HSE06 gives the Fe4Co3Pd (100) surface [No. 139] (d_slab = 3.8 Å) an E_vac − EF of 4.60 eV.

LDA predicts that a sheet of NbW2S5Te [Cm] (2 layers) (remark: doubtful) has an E_vac − EF of 5.53 eV.

HSEsol gives the (110) surface of Au4Si [I-42m] (15.9 Å film) an E_vac − EF of 4.50 eV.

vdW-DF-cx predicts that the (100) surface of ScNi2Al2 [P4/nmm] (5.7 Å film) has an E_vac − EF of 4.29 eV.

PBEsol predicts that the (001) surface of Pd2Au4In3 [C2/c] (7.6 Å film) has an E_vac − EF of 4.70 eV.

r²SCAN gives the HfPtGe (10-10) surface [No. 189] (d_slab = 5.8 Å) an E_vac − EF of 4.02 eV.

r²SCAN gives the La2PtPd2 (001) surface [No. 71] (d_slab = 12.1 Å) an E_vac − EF of 2.27 eV.

PBEsol gives the FeIr2Ni (100) surface [No. 119] (d_slab = 3.6 Å) an E_vac − EF of 5.06 eV.

HLE17 predicts that the Y3PSb2 (100) surface [No. 139] (d_slab = 10.5 Å) has an E_vac − EF of 4.47 eV.

r²SCAN predicts that the YbPb (101) surface [No. 123] (d_slab = 5.5 Å) has an E_vac − EF of 3.42 eV.

rVV10 gives a two-dimensional (2D) nanosheet of NbMn2S6 [No. 12] (1 ML) an E_vac − EF of 5.68 eV.

r²SCAN gives the (010) surface of CrPt5 [Cmmm] (17.5 Å film) an E_vac − EF of 5.40 eV.

r²SCAN gives a thin (010)-oriented layer of Sc3Sb2Te (~12 Å thick ({110} of the parent cubic lattice), outermost Sb replaced by As) an E_vac − EF of 3.69 eV.

HSE06 predicts that the Pd5Zn (10-10) surface [No. 189] (d_slab = 4.1 Å) has an E_vac − EF of 4.50 eV.

r2SCAN+D3(BJ)-ATM gives the CaPdCd (001) surface [No. 62] (d_slab = 8.4 Å) an E_vac − EF of 2.93 eV.

r²SCAN predicts that the Ti2FeAl3 (10-10) surface [No. 194] (d_slab = 4.4 Å) (remark: doubtful) has an E_vac − EF of 4.09 eV.

HSE06 predicts that the (11-20) surface of SrPtAs [P-6m2] (4.3 Å film) has an E_vac − EF of 3.77 eV.

HSE06 predicts that the Nb3N2 (0001) surface [No. 167] (d_slab = 10.3 Å) has an E_vac − EF of 4.84 eV.

r²SCAN gives a Te-on-Br substitution in a sheet of LuOBr (with 12.5% tellurium) (remark: doubtful) an E_vac − EF of 5.97 eV.

MS0 predicts that the (100) surface of Hf3CSb [Cmcm] (5.2 Å film) has an E_vac − EF of 3.58 eV.

HSE06 predicts that the (100) surface of LaRh2P2 [P4/nmm] (12.5 Å film) has an E_vac − EF of 3.93 eV.

HSE06 gives the TiPdSi (10-10) surface [No. 189] (d_slab = 3.7 Å) an E_vac − EF of 4.30 eV.

r²SCAN gives the Ni8SnAs2 (100) surface [No. 2] (d_slab = 12.3 Å) an E_vac − EF of 4.75 eV.

LDA predicts that a two-dimensional (2D) nanosheet of Hf2Zr3Se7Te3 [No. 8] (2L) has an E_vac − EF of 5.27 eV.